Calculated properties

r²SCAN run on quartz (silicon dioxide) [P3_221, #154], N_i, charge -1, C1 symmetry, atom: the defect's N, with 1 O and 2 Si as neighbours finished: on-site force constant (stiffest axis, with all other atoms held) = 51.0 eV/Å², on-site force constant (middle axis, with all other atoms held) = 32.0 eV/Å², on-site force constant (softest axis, with all other atoms held) = 6.78 eV/Å²
r²SCAN run on baddeleyite-type hafnium dioxide, Sn_Hf-Si_Hf pair, charge +1, C1 symmetry, atom: the defect's Si, with 4 O as neighbours finished: on-site force constant (stiffest axis, with all other atoms held) = 44.9 eV/Å², on-site force constant (middle axis, with all other atoms held) = 38.3 eV/Å², on-site force constant (softest axis, with all other atoms held) = 26.4 eV/Å²
r²SCAN run on silicon (Si), O_i-C_Si pair, charge 0, Cs symmetry, atom: the defect's O, with 2 Si as neighbours finished: on-site force constant (stiffest axis, with all other atoms held) = 60.1 eV/Å², on-site force constant (middle axis, with all other atoms held) = 3.34 eV/Å², on-site force constant (softest axis, with all other atoms held) = 1.49 eV/Å²
r²SCAN run on 4H-silicon carbide, Si_C-Sc_Si pair, 4H polytype, charge 0, C3v symmetry, atom: the defect's Si, with 3 Si and 1 Sc as neighbours finished: on-site force constant (stiffest axis, with all other atoms held) = 23.7 eV/Å², on-site force constant (middle axis, with all other atoms held) = 23.6 eV/Å², on-site force constant (softest axis, with all other atoms held) = 16.0 eV/Å²